Computed values

Q: What does PBEsol+DMFT give for cubic SnRuGe (F4̄3m)?
A: The largest long-lived d-shell local moment in the paramagnetic state is 0.129 μ_B, the largest instantaneous d-shell moment m_inst is 1.409 μ_B and the quasiparticle mass enhancement factor m*/m_b is 1.125.

Task: estimate the r2SCAN+rVV10 result for PbHgBr2I2 (C2/m).
Answer: E_form -0.88 eV atom⁻¹

Task: estimate the EV93 result for triclinic MgCu₂SiS₂TeSe (P1).
Answer: average electron effective mass 0.25 m_e

Task: estimate the HSE06+D3(BJ) result for rhombohedral CeOHI (R3̄m).
Answer: lowest Γ-point phonon frequency excluding acoustic modes (imaginary reported as negative) 55.25 1/cm

Q: What does PET-OMAD-S (machine-learned potential) give for tetragonal NbAl₃ (P4/mmm)?
A: The Hill shear modulus is 31.37 GPa, the E_VRH is 85.62 GPa, the c11 is 218.6 GPa, the c12 is 75.75 GPa, the c13 is 26.36 GPa and the c33 is 253.5 GPa.

Q: What does HSEsol give for triclinic ZnIn₃PTe₄ (P1)?
A: The theoretical minimum direct band gap is 1.458 eV.

Task: estimate the DFT (LDA) result for CaAg2Se2 (P-3m1).
Answer: K_0 69 GPa

Q: What does B3LYP give for trigonal ordered Si₀.₅Ge₀.₅ (P3m1) (at p = 4.5 GPa)?
A: The average volume per atom is 21.0 Å³ per atom.